{"formula": "tetragonal lead hafnium tin oxide (Pb₃Hf₂SnO₉)", "sg": "P4mm", "xc": "PBE", "remark": "doubtful: it includes the strain energy of another functional's geometry", "formation energy [eV/atom]": -2.11}
{"formula": "monoclinic tantalum oxide (Ta₂O₅)", "sg": "C2/m", "xc": "RPBE", "formation energy [eV/atom]": -2.73, "lab value": "Ta2O5 (phase not stated): formation enthalpy = -2040 kJ/mol (298 K)"}
{"formula": "hexagonal scandium tantalum bismuth nitride (Sc₂TaBiN₄)", "sg": "P6̄m2", "xc": "PET-MAD-S 1.6 (machine-learned potential)", "formation energy [eV/atom]": -1.21}
{"formula": "triclinic In₈GeSiO₁₆", "sg": "P1̄", "xc": "PBEsol", "formation energy [eV/atom]": -1.68}
{"formula": "monoclinic Ge₇Se₆Te", "sg": "C2/m", "xc": "PBEsol", "formation energy [eV/atom]": -0.22}
{"formula": "orthorhombic hafnium zirconium niobium oxide (HfZrNb₂O₈)", "sg": "Pmm2", "xc": "PBE", "remark": "doubtful: it includes the strain energy of another functional's geometry", "formation energy [eV/atom]": -2.89}
{"formula": "hexagonal mercury indium oxide (HgInO₂)", "sg": "P6₃/mmc", "xc": "MACE-MPA-0 (machine-learned potential)", "formation energy [eV/atom]": -1.09}
{"formula": "monoclinic thallium iron fluoride (TlFeF₄)", "sg": "C2/c", "xc": "PBE+U", "formation energy [eV/atom]": -2.50}
{"formula": "orthorhombic lanthanum yttrium aluminum oxide (La₂YAl₃O₉)", "sg": "Cmmm", "xc": "SevenNet-l3i5 (machine-learned potential)", "formation energy [eV/atom]": -3.27}
{"formula": "trigonal ruthenium cobalt silicide (RuCo₂Si₆)", "sg": "P3̄m1", "xc": "PBE", "formation energy [eV/atom]": -0.38}
{"formula": "rhombohedral indium gallium nitride (In₂Ga₃N₅)", "sg": "R3m", "xc": "PBEsol", "remark": "doubtful", "formation energy [eV/atom]": -0.27}
{"formula": "NbWO5", "sg": "I4mm", "xc": "r2SCAN", "remark": "doubtful: it includes the strain energy of another functional's geometry", "formation energy [eV/atom]": -2.28}
{"formula": "monoclinic thorium zirconium oxide (ThZr₂O₆)", "sg": "C2/m", "xc": "MACE-MPA-0 (machine-learned potential)", "formation energy [eV/atom]": -3.66}
{"formula": "monoclinic tungsten osmium phosphide (WOsP₄)", "sg": "Cm", "xc": "PBE", "formation energy [eV/atom]": -0.24}
{"formula": "fluorite-type ScH2", "sg": "Fm-3m", "xc": "PBEsol", "formation energy [eV/atom]": -0.76, "lab value": "formation enthalpy = -200 kJ/mol"}
{"formula": "monoclinic Si₃C₂Ge", "sg": "Cm", "xc": "r2SCAN+rVV10", "remark": "doubtful: it includes the strain energy of another functional's geometry", "formation energy [eV/atom]": 0.16}
{"formula": "AlSc5GaN7", "sg": "Cm", "xc": "PBEsol", "formation energy [eV/atom]": -1.66}
{"formula": "tetragonal potassium tantalum niobium oxide (K₂TaNbO₆)", "sg": "P4/mmm", "xc": "PBE", "remark": "doubtful: it includes the strain energy of another functional's geometry", "formation energy [eV/atom]": -2.60}
{"formula": "monoclinic MgPb₄Se₃Te₂", "sg": "Cm", "xc": "PBE", "formation energy [eV/atom]": -0.58}
{"formula": "trigonal Ni₂OTe", "sg": "P3m1", "xc": "PBEsol", "formation energy [eV/atom]": -0.27}
{"formula": "AlNb2Mo3Co7", "sg": "R3m", "xc": "MACE-MPA-0 (machine-learned potential)", "formation energy [eV/atom]": -0.10}
{"formula": "orthorhombic zirconium lead hydride (ZrPbH₃)", "sg": "Cmcm", "xc": "PBE", "formation energy [eV/atom]": -0.12}
{"formula": "cubic SiSn", "sg": "Fm3̄m", "xc": "PBE", "formation energy [eV/atom]": 0.35}
{"formula": "ScInGa2O6", "sg": "R3", "xc": "RPBE", "remark": "doubtful: it includes the strain energy of another functional's geometry", "formation energy [eV/atom]": -1.98}